{"formula": "YbSiN2", "sg": "P2_1/c, #14", "xc": "r2SCAN", "mean electron mass [electron masses]": 0.46}
{"formula": "C6H14Cl2N8Sn", "sg": "P2_1/c, #14", "xc": "r²SCAN+rVV10", "mean electron mass [electron masses]": 13.00}
{"formula": "CuTiF6", "sg": "P-1", "xc": "r2SCAN", "mean electron mass [electron masses]": 18.00}
{"formula": "Mn3W(PO4)6", "sg": "R3, #146", "xc": "r²SCAN+U", "mean electron mass [electron masses]": 2.50}
{"formula": "MgC20N2F28", "sg": "P-1, #2", "xc": "r²SCAN+rVV10", "mean electron mass [electron masses]": 1.20}
{"formula": "CsRbMoSe4", "sg": "P21/m", "xc": "r²SCAN+rVV10", "mean electron mass [electron masses]": 2.40}
{"formula": "CaRhIrP2", "sg": "P3_221, #154", "xc": "r2SCAN", "mean electron mass [electron masses]": 1.20}
{"formula": "Rb6MnS4", "sg": "P6_3mc, #186", "xc": "r²SCAN+rVV10", "mean electron mass [electron masses]": 0.50}
{"formula": "TlYFeCl6", "sg": "C2, #5", "xc": "r²SCAN+U+rVV10", "mean electron mass [electron masses]": 12.00}
{"formula": "Li2H4TeO6", "sg": "C2/c", "xc": "r²SCAN+rVV10", "mean electron mass [electron masses]": 0.56}
{"formula": "Cs2CaSnBr6", "sg": "Fm-3m, #225", "xc": "r²SCAN+rVV10", "mean electron mass [electron masses]": 0.51}
{"formula": "CoTi2O5", "sg": "C2/c, #15", "xc": "r²SCAN+U", "mean electron mass [electron masses]": 4.30}
{"formula": "C4H8CaO10P2", "sg": "P2/c", "xc": "r²SCAN+rVV10", "mean electron mass [electron masses]": 20.00}
{"formula": "Sr2NpPuO6", "sg": "P2_1/c, #14", "xc": "r2SCAN", "mean electron mass [electron masses]": 8.60}
{"formula": "CsGd(SeO4)2", "sg": "P-3, #147", "xc": "r2SCAN", "mean electron mass [electron masses]": 2.20}
{"formula": "Li3BN2", "sg": "I41/amd", "xc": "r2SCAN", "mean electron mass [electron masses]": 0.87}
{"formula": "CaV2O6", "sg": "C2/m, #12", "xc": "r2SCAN", "mean electron mass [electron masses]": 3.00}
{"formula": "MgFeF4", "sg": "Cmmm", "xc": "r²SCAN+U", "mean electron mass [electron masses]": 4.00}
{"formula": "SrHgSiS4", "sg": "Ama2, #40", "xc": "r²SCAN+rVV10", "mean electron mass [electron masses]": 1.40}
{"formula": "NaLaTi2O6", "sg": "Pmn2_1, #31", "xc": "r2SCAN", "mean electron mass [electron masses]": 0.91}
{"formula": "Ca2PbBr6", "sg": "C2/m, #12", "xc": "r²SCAN+rVV10", "mean electron mass [electron masses]": 0.96}
{"formula": "Ba3CaP2Br2", "sg": "Cm", "xc": "r²SCAN+rVV10", "mean electron mass [electron masses]": 0.49}
{"formula": "Cs3NbBr7", "sg": "Cm, #8", "xc": "r²SCAN+rVV10", "mean electron mass [electron masses]": 6.60}
{"formula": "RbKAs2S4", "sg": "C2", "xc": "r²SCAN+rVV10", "mean electron mass [electron masses]": 0.68}
{"formula": "RbLuGeS3", "sg": "P2_1/m, #11", "xc": "r²SCAN+rVV10", "mean electron mass [electron masses]": 0.51}
{"formula": "CeRhSb", "sg": "F-43m, #216", "xc": "r2SCAN", "mean electron mass [electron masses]": 17.00}
{"formula": "Ca3CoO6", "sg": "C2, #5", "xc": "r²SCAN+U", "mean electron mass [electron masses]": 11.00}
{"formula": "Ba3Fe3NbSi2O14", "sg": "P321", "xc": "r²SCAN+U", "mean electron mass [electron masses]": 12.00}
{"formula": "Li3DyHo2Te6", "sg": "C2/m, #12", "xc": "r²SCAN+rVV10", "mean electron mass [electron masses]": 0.39}
{"formula": "C18H14Cl2N2Zn", "sg": "P-1, #2", "xc": "r²SCAN+rVV10", "mean electron mass [electron masses]": 11.00}
{"formula": "BaNiCl5", "sg": "Immm, #71", "xc": "r²SCAN+U+rVV10", "mean electron mass [electron masses]": 2.40}
{"formula": "BaAl2Si3O4N4", "sg": "Cmc2_1, #36", "xc": "r2SCAN", "mean electron mass [electron masses]": 0.61}